Computed values

1. hexagonal Pd$_2$Ge (P-62m, hexagonal), $\mathrm{Pb_{Pd}}$ (11-fold site), Pb doping level: 16.7%: DFT-HSE06 density of states N(E) averaged over approximately E$_F$ ± 0.4 eV 0.282 states/eV per atom